DFT results

CCN adsorbed on Ni-terminated δ-Ni$_2$Si(100) (axes b < a < c) was studied in r²SCAN+rVV10//rev-vdW-DF2 (remark: the same calculation in rev-vdW-DF2 missed its lab check), where its formation energy (against CH4(g), NH3(g) and H2(g)) equals 5.05 eV.
Within HSE06 (relaxed in HSE06), amorphous gallium zinc oxide (Ga:Zn = 5:1 in atomic ratio) with interstitial hydrogen (mean over sites, E$_F$ = E$_c$, versus ½H$_2$) (remark: a learned potential made the glass; not checked against measurements; some of its traps are shallow in r2SCAN, and may ionise in a larger cell) is found to have a formation energy (charge -1) of 0.39 eV.
interstitial carbon near the interfaces of SiO$_2$ on the polar basal faces of 4H-SiC (2.1 Å into the amorphous SiO2 from interface 1, the Si face, (0001), of 4H-SiC against SiO2, bonded to 1 O at charge +2, bonded to 1 H + 1 O + 1 Si at charge -1, Fermi level at the VBM of 4H-SiC, against graphite) was studied in HISS (remark: one site in one model; probably a metastable form; the defect moves or rebonds away from this site; not checked against measurements), where its formation energy (charge +1) equals 2.13 eV.
Within DD-PBE0, N on O's site in amorphous In-Ga-Zn oxide (In:Ga:Zn = 2:1:2) (at an O site originally bonded to Zn at 1.93 Å, Zn at 1.93 Å, In at 2.16 Å, In at 2.22 Å, Fermi level at the conduction band minimum, against ½N2 and ½O2) (remark: a learned potential made the glass; not checked against measurements, and a related check on crystals missed; a single hole may be bound too weakly; one site in one model) is found to have a formation energy (charge 0) of 5.01 eV.
Within optB88-vdW//rev-vdW-DF2, adsorbed SiF on Ni/Si-terminated NiSi(111) (remark: the same calculation in rev-vdW-DF2 missed its lab check) is found to have a formation energy (against HF(g), SiH4(g) and H2(g)) of -1.97 eV.
Within r²SCAN+rVV10//rev-vdW-DF2, surface-bound SiH$_3$SiH$_2$SiH$_2$ on PtSi (011) in the b < a < c axis setting, Si-terminated (remark: the same calculation in rev-vdW-DF2 missed its lab check) is found to have a formation energy (against SiH4(g) and H2(g)) of -1.19 eV.
Within HISS, one N atom replacing one O atom in amorphous In-Zn oxide (In:Zn atomic ratio 1:2) (parent site O, CN = 4: Zn 1.96 Å, In 2.22 Å, In 2.23 Å, In 2.26 Å, Fermi level: CBM, references: ½N$_2$, ½O$_2$) (remark: a learned potential made the glass; not checked against measurements, and a related check on crystals missed; a single hole may be bound too weakly; one site in one model) is found to have a formation energy (charge 0) of 4.96 eV.
one added water molecule (whole or as two hydroxyls) in amorphous In-Zn oxide (In:Zn = 1:3) (at a site beside a void where it rests at charge 0 as two hydroxyls, with O bonded to Zn at 2.01 Å, Zn at 2.04 Å, Zn at 2.06 Å, and O bonded to Zn at 2.04 Å, Zn at 2.08 Å, Zn at 2.09 Å, Fermi level at the conduction band minimum, against water vapour) was studied in DD-PBE0 (remark: a learned potential made the glass; not checked against measurements, and a related check on crystals missed; without dispersion; one site in one model), where its formation energy (charge 0) equals -1.35 eV.
Within optB88-vdW//rev-vdW-DF2, CH2N adsorbed on Co/Si-terminated CoSi(100) (remark: the same calculation in rev-vdW-DF2 missed its lab check) is found to have a formation energy (against CH4(g), NH3(g) and H2(g)) of 1.13 eV.
the N(CH$_3$)$_2$/MoSi$_2$(112) adsorption system (tetragonal phase, Si-terminated, 15.7 Si/nm² preadsorbed) (A = 1.65 nm²) was studied in optB88-vdW//rev-vdW-DF2 (remark: the same calculation in rev-vdW-DF2 missed its lab check on clean surfaces; the surface itself rearranges; the layer rearranges into a lower form than its reference; the search may have missed a lower arrangement of the layer; the layer is metastable), where its formation energy (against CH4(g), NH3(g) and H2(g)) equals -0.28 eV.
Within r²SCAN+rVV10//rev-vdW-DF2, cyclic surface species [CH(Si)CHCHCHCH] on the Si termination of TaSi$_2$(10$\bar{1}$2) (remark: the same calculation in rev-vdW-DF2 missed its lab check) is found to have a formation energy (against SiH4(g), CH4(g) and H2(g)) of 5.26 eV.
Within optB88-vdW//rev-vdW-DF2, Mo(NH$_2$)Cl$_2$ adsorbed on the Mo/N-terminated (001) surface of β-Mo$_2$N (remark: the same calculation in rev-vdW-DF2 missed its lab check; some starts fell apart, so it may be short-lived) is found to have a formation energy (against Mo(s), HCl(g), NH3(g) and H2(g)) of -4.10 eV.
Ir(EtCp) adsorbed on Ir(211) was studied in optB88-vdW//rev-vdW-DF2 (remark: the same calculation in rev-vdW-DF2 missed its lab check), where its formation energy (against Ir(s), CH4(g) and H2(g)) equals 4.61 eV.
Within DD-PBE0, interstitial F in a non-crystalline In-Ga-Zn mixed oxide (In:Ga:Zn = 5:1:3 by moles of metal) (site of a three-coordinate fluoride anion at charge -1, F bound to two In atoms at 2.23 and 2.26 Å and one Zn at 2.24 Å, Fermi energy at the conduction band edge, with respect to ½F$_2$) (remark: a learned potential made the glass; not checked against measurements; one site in one model) is found to have a formation energy (charge -1) of -3.19 eV.
BN adsorbed on C54-TiSi$_2$(111) with Si termination was studied in RPBE//rev-vdW-DF2 (remark: the same calculation in rev-vdW-DF2 missed its lab check; the surface itself rearranges), where its formation energy (against BH3(g), NH3(g) and H2(g)) equals -0.28 eV.
the SiN/Ru(10$\bar{1}$5) adsorption system was studied in RPBE//rev-vdW-DF2 (remark: the same calculation in rev-vdW-DF2 missed its lab check), where its formation energy (against NH3(g), SiH4(g) and H2(g)) equals -1.22 eV.
CHNH$_2$ adsorbed on the N termination of epsilon-TaN(10$\bar{1}$1) was studied in r²SCAN+rVV10//rev-vdW-DF2 (remark: the same calculation in rev-vdW-DF2 missed its lab check), where its formation energy (against CH4(g), NH3(g) and H2(g)) equals -0.15 eV.
the SiCl$_2$CH$_3$/Mo(110) adsorption system was studied in rev-vdW-DF2 (remark: this method missed its lab check; some starts fell apart, so it may be short-lived), where its formation energy (against CH4(g), SiH4(g), HCl(g) and H2(g)) equals -3.48 eV.
SiC adspecies on the Si termination of CoSi$_2$(111) was studied in RPBE//rev-vdW-DF2 (remark: the same calculation in rev-vdW-DF2 missed its lab check), where its formation energy (against CH4(g), SiH4(g) and H2(g)) equals 2.67 eV.
Within HISS, an H interstitial near the interface of pseudomorphic Al$_{0.5}$Ga$_{0.5}$N with GaN(0001) (2.4 Å into the Al0.5Ga0.5N from interface 1, the Ga face, (0001), of GaN against Al0.5Ga0.5N, bonded to 1 N at charge +1, bonded to 2 Al + 1 Ga at charge -1, Fermi level at the VBM of GaN, against H2 molecules) (remark: one site in one model; not checked against measurements) is found to have a formation energy (charge 0) of 3.10 eV and a formation energy (charge -1) of 5.37 eV.
SiH$_3$SiH$_2$ adsorbed on a (111) rhodium surface already carrying 1.3 acetylacetonate groups per square nanometer (1.57 nm² cell, acac: acetylacetonate) was studied in optB88-vdW//rev-vdW-DF2 (remark: the same calculation in rev-vdW-DF2 missed its lab check on clean surfaces), where its formation energy (against SiH4(g) and H2(g)) equals 1.32 eV.
CCCHCHCHCHCO adsorbed on Cu(111) was studied in r²SCAN+rVV10//rev-vdW-DF2 (remark: the same calculation in rev-vdW-DF2 missed its lab check), where its formation energy (against CH4(g), H2O(g) and H2(g)) equals 11.58 eV.
Within DFT (r2SCAN), interstitial F in amorphous In2O3 (at a site where it rests at charge -1 as a fluoride ion, with F bonded to In at 2.21 Å, In at 2.34 Å, Fermi level at the conduction band minimum, against ½F2) (remark: a learned potential made the glass; not checked against measurements; one site in one model) is found to have a formation energy (charge -1) of -2.63 eV.
a N$_2$_i molecule in a-In-Ga-Zn-O at an In:Ga:Zn atomic ratio of 1:3:2 (adjacent to a void, where the charge 0 state is an N$_2$ molecule with no metal bound to either N, Fermi energy at the conduction band edge, relative to gaseous N$_2$) was studied in HSE06 (relaxed in HSE06) (remark: a learned potential made the glass; not checked against measurements; without dispersion; one site in one model), where its formation energy (charge 0) equals 1.21 eV.